Calculated properties

PtNi$_3$Ge$_4$ (Pm) was studied in PBE, where its formation energy per atom equals -0.34 eV atom⁻¹.
Within BLYP, TaSi$_5$C$_6$ (Pm) (remark: doubtful: it includes the strain energy of another functional's geometry) is found to have a formation energy per atom of -0.11 eV atom⁻¹.
Ca$_3$LaTa$_3$O$_{12}$ (R3m) was studied in PBEsol, where its formation energy per atom equals -3.13 eV atom⁻¹.
Within PBE, GaAl$_2$NAs$_2$ (P3m1) is found to have a formation energy per atom of -0.35 eV atom⁻¹.
Within r²SCAN, Ta$_3$Ag (P2/m) is found to have a formation energy per atom of 0.26 eV atom⁻¹.
PtMn (R-3m) was studied in SevenNet-l3i5 (machine-learned potential) (remark: not the ground state; doubtful: it relaxed to a cell whose proportions differ from the given one's by over 8%), where its formation energy per atom equals 0.00 eV atom⁻¹.
Within PBE, LuScSi$_2$O$_7$ (C2) (remark: doubtful: it includes the strain energy of another functional's geometry) is found to have a formation energy per atom of -3.20 eV atom⁻¹.
Ti2BSn (P63/mmc) was studied in PBEsol, where its formation energy per atom equals -0.57 eV atom⁻¹.
Ba$_2$SnTiO$_6$ (P4mm) was studied in LDA (remark: doubtful: it includes the strain energy of another functional's geometry), where its formation energy per atom equals -3.00 eV atom⁻¹.
Within PBEsol, RuCo$_3$ (C2/m) (remark: doubtful: it includes the strain energy of another functional's geometry) is found to have a formation energy per atom of 0.18 eV atom⁻¹.
Within PBE, PbMg3Se2Te2 (R3m) is found to have a formation energy per atom of -0.85 eV atom⁻¹.
Within r²SCAN+D3(BJ), NdAuSn (P63mc) (remark: doubtful: it includes the strain energy of another functional's geometry) is found to have a formation energy per atom of -0.87 eV atom⁻¹.